We ran r2SCAN meta-GGA on the complex of an interstitial C atom and a substitutional P_Mo defect in cubic Mo (Im-3m) (pair at 2.76 Å in a cell of 108 lattice sites, no bridging host atoms, 5 Mo in the first shell of C) and found that its distance of the phosphorus atom from its nominal lattice position is 0.39 Å.